Simulation summary

| compound | case | functional | remark | result |
|---|---|---|---|---|
| α-cristobalite SiO2(101) slab bearing 4.9 single silanols (≡Si-OH) per square nanometer of surface | band of the O-C stretch of CH3 bonded to O (one mode per cell) at the reacting site after the step O-HfCl3* + MeOH → O-HfCl2(OMe)* + HCl (earlier: HfCl4 binds at O-H and loses Cl as HCl), lateral cell size 1.6 nm² | rev-vdW-DF2 | not checked against measurements; the product may have lower forms | infrared intensity (per cell, field normal to the surface) 40 km/mol |
| hydroxylated (-111)-oriented monoclinic HfO2 surface with 2.3 × 10¹⁴ terminal and 2.3 × 10¹⁴ bridging OH per cm² | band of the bend of OH bonded to two Hf (the 3rd highest in wavenumber of 4 such; one mode per cell) at the reacting site after the step O-H* + SiH3(NSi2H6) → O-SiH3* + disilazane, lateral cell size 1.3 nm² | rev-vdW-DF2 | not checked against measurements; the product may have lower forms | infrared intensity (per cell, field normal to the surface) 20 km/mol |
| (001) face of silicon (2×1 structure, rest of the surface covered with H) | band of the bend of SiH bonded to three Si (the higher in wavenumber of 2 such; one mode per cell) at the reacting site after the step BH3(g) → BH2* + H* (at neighbouring atoms of two dimers in one row (bare Si and bare Si)), lateral cell size 2.4 nm² | GGA-PBEsol | not checked against measurements; the product may have lower forms | infrared intensity (per cell, field normal to the surface) 0.1 km/mol |
| uncovered (110) face of molybdenum | band of the C-H stretch of CH bonded to two C and Ru (5 modes per cell) at the reacting site after the step RuCp2 → Ru(C5H5)* + C5H5*, lateral cell size 1.1 nm² | rev-vdW-DF2 | not checked against measurements; the product may have lower forms | infrared intensity (per cell, field normal to the surface) 1.9 km/mol |
| hydroxylated α-Al2O3(0001) with a bridging OH density of 15.3 nm⁻² | band of the antisymmetric deformation of CH3 bonded to Si (mixed with the antisymmetric deformation of CH3 bonded to N; 4 modes per cell) at the reacting site before the step O-H* + O-SiMe2(NMe2)* → (O)2SiMe2* + HNMe2 (earlier: SiMe2(NMe2)2 binds at O-H and loses NMe2 as HNMe2), lateral cell size 1.4 nm² | GGA-PBEsol | not checked against measurements; rough, from few k-points | infrared intensity (per cell, summed over both in-plane directions) 13 km/mol |
| β-Si3N4(0001) surface terminated with 6.0 NH2 and 6.0 NH per nm² | band of the Si-N stretch of NH bonded to Hf and Si (one mode per cell) at the reacting site after the step N-Hf(NH2)(NMe2)2* + NH3 → N-Hf(NH2)2(NMe2)* + HNMe2 (earlier: Hf(NMe2)4 binds at N-H and loses NMe2 as HNMe2, then NH3 replaces the grafted group's NMe2 with NH2, releasing HNMe2), lateral cell size 1.5 nm² | rev-vdW-DF2 | not checked against measurements; the product may have lower forms | infrared intensity (per cell, field normal to the surface) 26 km/mol |
| uncovered (111) face of iridium | band of the antisymmetric C-H stretch of CH3 bonded to Si (4 modes per cell) at the reacting site after the step SiMe3* → SiMe2* + Me* (earlier: SiMe3(NMe2) dissociates at its bond to NMe2), lateral cell size 1.0 nm² | GGA-PBEsol | not checked against measurements; the product may have lower forms | infrared intensity (per cell, field normal to the surface) 7.5 km/mol |
| uncovered (0001) face of ruthenium | band of the W-Cl stretch of Cl bonded to W (one mode per cell) at the reacting site before the step WCl4* → WCl3* + Cl* (earlier: WCl5 dissociates at its bond to Cl), lateral cell size 1.0 nm² | rev-vdW-DF2 | not checked against measurements; other bonds also changed, which the equation doesn't show | infrared intensity (per cell, field normal to the surface) 25 km/mol |
| amorphous InGaZnO4 with 6.9 OH per nm² | band of the bend of OH bonded to Ga (the lower in wavenumber of 2 such; one mode per cell) at the reacting site after the step O-H* + O-AlMe2* → (O)2AlMe* + CH4 (earlier: AlMe3 monomer binds at O-H and loses Me as CH4), 1.2 nm² cell | GGA-PBEsol | not checked against measurements; one small patch, and a learned potential made the glass; another conformer than in r2SCAN+rVV10; the product may have lower forms; rough, from few k-points | infrared intensity (per cell, summed over both in-plane directions) 75 km/mol |
| uncovered (111) face of rhodium | band of the rock of NH2 bonded to N and Rh (mixed with the twist of NH2 bonded to N and Rh; bend of NH bonded to N and two Rh; one mode per cell) at the reacting site after the step N2H4 → NHNH2* + H* (N2H4 dissociates at a bond to H), lateral cell size 1.0 nm² | GGA-PBEsol | not checked against measurements; the product may have lower forms | infrared intensity (per cell, field normal to the surface) 0.0 km/mol |
| Ge(100)-(2×1) with 0.5 ML SH and 0.5 ML H (one of each on every dimer, SH all on one side of the row) | band of the Ge-S stretch of SH bonded to Ge (one mode per cell) at the reacting site after the step S-H* + MoO2Cl2 → S-MoO2Cl* + HCl, lateral cell size 1.3 nm² | rev-vdW-DF2 | not checked against measurements; the product may have lower forms | infrared intensity (per cell, field normal to the surface) 3.7 km/mol |
| hydroxylated bixbyite Y2O3(111) slab carrying 3.1 bridge-bonded OH per nm² | band of the symmetric Si-C stretch of CH3 bonded to Si (one mode per cell) at the reacting site after the step O-H* + SiMe3(NMe2) → O-SiMe3* + HNMe2, lateral cell size 1.9 nm² | GGA-PBEsol | not checked against measurements; the product may have lower forms | infrared intensity (per cell, field normal to the surface) 0.4 km/mol |